Simulation summary

When F2 adsorbed on hydroxylated monoclinic HfO2(001), with 7.6 bridging OH per nm² (coverage 0.95 per nm², reacted: split into 2 × F (on Hf), 1 F-F bond opened) is calculated with rev-vdW-DF2//r2SCAN+rVV10 (remark: not checked against measurements; other products may be lower), the adsorption energy with surface reaction, referenced to the gas-phase molecule (exothermic negative) is -3.90 eV.